Simulation summary

Task: estimate the rev-vdW-DF2 result for the reaction SiI3OH* → SiI3* + OH* on Si-terminated Mo5Si3(110) (remark: not checked against measurements; an adsorbed state has a lower form, perhaps behind a barrier).
Answer: ΔE of reaction with adsorbates at infinite separation -1.15 eV

Task: estimate the optB88-vdW//rev-vdW-DF2 result for the reaction CH2C(CH)NCCHN* → CH2C(C)NCCHN* + H* on Co/Si-terminated CoSi2(110) (remark: not checked against measurements).
Answer: ΔE of reaction with adsorbates at infinite separation 1.01 eV

Q: What does rev-vdW-DF2 give for the reaction ZrF2* + H* → ZrF* + HF* on Al-terminated D023-ZrAl3(110) (remark: this method puts whole depositions too far uphill)?
A: The ΔE of reaction with adsorbates at infinite separation is 2.03 eV.

Task: estimate the rev-vdW-DF2 result for the reaction Si3H8* → SiH3SiH2SiH2* + H* on Co/Si-terminated CoSi(100) precovered with 13.7 Si per nm² (1.17 nm² cell) (remark: not checked against measurements).
Answer: ΔE of reaction with adsorbates at infinite separation -1.04 eV

Task: estimate the HSE06-D3(BJ)//r²SCAN+rVV10 result for the etch step (*C)3CH + Br(g) → (*C)3C• + HBr(g) (Br• taking H) on hydrogen-terminated diamond(111), one H atom per top C (surface area of 0.88 nm² per cell) (remark: not checked against measurements; without the halogen atom's spin-orbit coupling).
Answer: energy of reaction between the separated reactants and the separated products 0.51 eV

Q: What does RPBE//rev-vdW-DF2 give for the reaction Si3H8* → SiH3SiH2* + SiH3* on Si-terminated tetragonal MoSi2(112) precovered with 6.5 Br per nm² (1.24 nm² cell) (remark: not checked against measurements; the surface itself rearranges; the layer rearranges into a higher form than its reference, and a lower one may exist; the layer has a lower arrangement that the search missed)?
A: The ΔE of reaction with adsorbates at infinite separation is 1.37 eV.

Task: estimate the HSE06-D3(BJ)//r²SCAN+rVV10 result for the reaction I* + H* → HI(g) (recombinative desorption) at two top atoms that face each other across a trough (Ge-I and Ge-H) on otherwise H-terminated Ge(110) (A = 1.36 nm² per surface cell) (remark: not checked against measurements).
Answer: ΔE_rxn (separated products) 2.85 eV

Task: estimate the RPBE//rev-vdW-DF2 result for F–P bond scission of PF* to F* + P* over the Al termination of Ni2Al3(10-11) (remark: not checked against measurements).
Answer: ΔE of reaction with adsorbates at infinite separation -2.19 eV

Q: What does r²SCAN+rVV10 give for the etch step *Ga + *AsH2 + HBr(g) → *Ga-Br + AsH3(g) (HBr turning AsH2 into AsH3, with its Br going to Ga; once the site has reacted with 2 HBr) on (110) face of In0.5Ga0.5As with no preadsorbed species (simulation cell of 1.46 nm²) (remark: not checked against measurements; the alloy is an ordered stand-in)?
A: The net energy change from isolated reactants to isolated products is 0.01 eV and the reaction energy ΔEr (free reactants to adsorbed products, desorption excluded) is -0.09 eV.

Q: What does optB88-vdW//rev-vdW-DF2 give for SiF(CH3)2* dissociation into SiFCH3* and CH3* on Pt(111) (remark: not checked against measurements)?
A: The ΔE of reaction with adsorbates at infinite separation is -0.47 eV.

Task: estimate the HSE06-D3(BJ)//r²SCAN+rVV10 result for the ligand transfer F* + BCl3 → Cl* + BFCl2, which hands Cl to a top Al atom (originally bonded to 2 O and 2 F; already with 2 Cl in place of as many F) on fluorinated α-Al2O3(0001), with 10.2 F per nm² (1.37 nm² cell) (remark: not checked against measurements; the ligand ends on another atom; the starting surface has a lower form).
Answer: energy of reaction between the separated reactants and the separated products -0.47 eV

Task: estimate the r²SCAN+rVV10//rev-vdW-DF2 result for the reaction SiH3CH3* → SiH2CH3* + H* on Ru/Si-terminated CsCl-type RuSi(110) precovered with 6.2 CO per nm² (0.97 nm² cell) (remark: not checked against measurements; it may split as it lands).
Answer: ΔE of reaction with adsorbates at infinite separation -0.36 eV

Q: What does rev-vdW-DF2 give for the reaction NH* → H* + N* on Ir(211) precovered with 9.1 NH per nm² (1.09 nm² cell) (remark: not checked against measurements; the layer rearranges into a higher form than its reference, and a lower one may exist)?
A: The ΔE of reaction with adsorbates at infinite separation is 0.37 eV.

Task: estimate the RPBE//rev-vdW-DF2 result for RuCl(CO)2(a) → RuCl(CO)(a) + CO(a), RuAl(110), Al/Ru termination (remark: this method puts whole depositions too far uphill).
Answer: ΔE of reaction with adsorbates at infinite separation -0.32 eV

Q: What does RPBE//rev-vdW-DF2 give for CCCCC* → CCCC* + C* on Al/Co-terminated CoAl(110) (remark: not checked against measurements)?
A: The ΔE of reaction with adsorbates at infinite separation is -0.23 eV.

Task: estimate the r²SCAN+rVV10//rev-vdW-DF2 result for H2O* → OH* + H* on Rh(211) precovered with 7.5 O/nm² (in-plane cell area 1.07 nm²) (remark: not checked against measurements; the slab's lower magnetic state isn't used).
Answer: ΔE of reaction with adsorbates at infinite separation 0.04 eV